First-principles data

[r2SCAN+U] U2Cs3Ge2O11 (P21/c): average Bader volume per Cs atom = 36.1 Å^3, average Bader volume per U atom = 15.3 Å^3, average Bader volume per Ge atom = 8.1 Å^3, average Bader volume per O atom = 17.2 Å^3
[DFT-r2SCAN] ZrSr7Si6O21 (R-3): Si–O nearest-neighbor distance = 1.60 angstrom, Zr–O nearest-neighbor distance = 2.08 angstrom, Sr–O nearest-neighbor distance = 2.43 angstrom
[DFT-r2SCAN] P (Imma): Re ε_r at 633 nm wavelength = 7.5, imaginary part of the dielectric function at 633 nm = 36
[DFT-HSE06] CoSr2SbO6 (C2/m): max. abs. magnetic moment per Co atom (within atomic spheres) = 3.07 Bohr magnetons, max. abs. magnetic moment per O atom (within atomic spheres) = 0.13 Bohr magnetons